Computed values

Within DFT-r2SCAN, Fe on Ga's site next to P on N's site in wurtzite GaN (space group P63mc) (charge 0, C3v symmetry) is found to have a mean distance from P to 3 Ga neighbours (for the defect's P) of 2.211 Å and a net spin moment of 5 μB.